Computed values

B₃Al₄As₆P (No. 44) by hybrid DFT (HSE06) (remark: doubtful: it includes the strain energy of another functional's geometry) => E_f -0.23 eV/atom
AgScSe₂ (No. 156) by optB86b-vdW (remark: doubtful: it includes the strain energy of another functional's geometry) => E_f -1.07 eV/atom
Li2BaSiSTeSe2 (Cm) by MS2 (remark: doubtful: it includes the strain energy of another functional's geometry) => E_f -1.26 eV/atom
Sn2Cd3SeTe4 (I4mm) by r2SCAN-L (remark: doubtful: it includes the strain energy of another functional's geometry) => E_f -0.37 eV/atom
Mg2Hg3SeTe4 (Immm) by PET-OMat-S (machine-learned potential) => E_f -0.35 eV/atom
GaSb₂Se (No. 160) by DFT (PBEsol) => E_f -0.15 eV/atom
In₃Zn₂MgBa₆ (No. 71) by optB88-vdW (remark: doubtful: it includes the strain energy of another functional's geometry) => E_f -0.39 eV/atom
Hf2CoSi2 (C2/m) by MACE-MPA-0 (machine-learned potential) => E_f -0.86 eV/atom
AgRbSn2O3 (R-3m) by DFT (LDA) (remark: doubtful: it includes the strain energy of another functional's geometry) => E_f -1.09 eV/atom
Ca2Co6As5 (I4/mmm) by DFT (PBE) => E_f -0.49 eV/atom
W₆Nb₇O₃₀ (No. 143) by r2SCAN+rVV10 => E_f -2.45 eV/atom
PdNiRu₂Si₂ (No. 123) by DFT (r2SCAN) => E_f -0.30 eV/atom
paramelaconite (Cu₄O₃) by WC (remark: doubtful: it includes the strain energy of another functional's geometry) => E_f -0.49 eV/atom
Ti₃Te₂Se (No. 12) by r2SCAN+D3(BJ) => E_f -0.94 eV/atom
ordered SnS₀.₂₅Se₀.₇₅ (No. 123) by PET-OMAD-S (machine-learned potential) => E_f -0.44 eV/atom
HgCu₂GeS₄ (No. 40) by DFT (PBEsol) => E_f -0.25 eV/atom
Sc4SiPS2 (Cccm) by optB88-vdW (remark: doubtful: it includes the strain energy of another functional's geometry) => E_f -1.74 eV/atom
WAs₂ (tungsten diarsenide) (No. 12) by hybrid DFT (HSE06) => E_f 0.52 eV/atom
Hf4Mo (R-3m) by mBEEF (remark: doubtful: it includes the strain energy of another functional's geometry) => E_f 0.00 eV/atom
MnRh2TeO8 (P2/m) by DFT (PBEsol) (remark: doubtful) => E_f -1.15 eV/atom
In₄SbTe₃S (No. 8) by DFT (r2SCAN) => E_f -0.36 eV/atom
C₇H₃F₂N (No. 11) by r2SCAN+D4 => E_f -0.28 eV/atom
CoZr₃Hf₃Sb₂ (No. 189) by DFT (r2SCAN) => E_f -0.61 eV/atom
Sn₄CdSe₅ (No. 139) by WC (remark: doubtful: it includes the strain energy of another functional's geometry) => E_f -0.45 eV/atom